First-principles data

Al3 Rh1 (P42/mnm, tetragonal), neutral Al vacancy defect (Vac_Al) (8-fold site), 32-site supercell / r²SCAN / average outward breathing displacement of the defect's nearest neighbours -0.129 Å / max. displacement of host atoms 0.485 Å
Co1 F6 Pt1 (P-31c, trigonal) / r2SCAN+rVV10 / largest single-site spin moment (m_max) 2.675 Bohr magnetons
Au5 Pt1 (Cmmm, orthorhombic), (0 1 0) surface, 17.9-Å-thick slab / r²SCAN / surface formation energy 1.13 J m-2
LaCoAl (P21/c) / SevenNet-l3i5 (machine-learned potential) / heat of formation -0.42 eV atom⁻¹